Calculated properties

Within DFT (PBE), a (001)-oriented surface of rock salt HfN (space group No. 225) (film thickness 9.1 Å) is found to have an average nearest-neighbor distance of 2.201 angstrom, a slab thickness between the outermost nuclei of 6.902 angstrom and a shortest interatomic distance of 2.127 angstrom.

A (112̄0)-oriented surface of rhombohedral AlCu (space group No. 166) (film thickness 5.6 Å) was studied in DFT (PBE), where its vacuum work function equals 4.01 eV.